Simulation summary

When TlSnBr2F [P2_1/m] is calculated with r²SCAN+rVV10, the CB effective mass m_n* within the layers is 0.38 m₀, the DOS effective mass m_d* of the conduction band is 0.73 m₀, the conduction-band effective DOS at 300 K is 1.6e+19 cm⁻³, the energy difference between the first and second conduction bands is 0.00 eV, the m_h is 1.0 m₀ and the in-plane effective mass of holes is 0.74 m₀.

When CoTeO4 [P2/m] is calculated with r²SCAN+U+rVV10, the CB effective mass m_n* within the layers is 0.47 m₀, the DOS effective mass m_d* of the conduction band is 0.51 m₀, the conduction-band effective DOS at 300 K is 9e+18 cm⁻³, the CB1–CB2 separation within the CBM spin channel is 0.64 eV, the m_h is 2.7 m₀ and the in-plane effective mass of holes is 1.8 m₀.

We ran r²SCAN+rVV10 on BiGaS3 [Ama2] and found that its CB effective mass m_n* within the layers is 0.41 m₀, its DOS effective mass m_d* of the conduction band is 0.38 m₀, its conduction-band effective DOS at 300 K is 5.8e+18 cm⁻³, its energy difference between the first and second conduction bands is 0.24 eV, its m_h is 1.3 m₀ and its in-plane effective mass of holes is 1.1 m₀.

We ran r²SCAN+rVV10 on Zr(NH3)F4 [P-1] and found that its CB effective mass m_n* within the layers is 4.3 m₀, its DOS effective mass m_d* of the conduction band is 7.5 m₀, its conduction-band effective DOS at 300 K is 5.1e+20 cm⁻³, its energy difference between the first and second conduction bands is 0.14 eV, its m_h is 2.3 m₀ and its in-plane effective mass of holes is 2.4 m₀.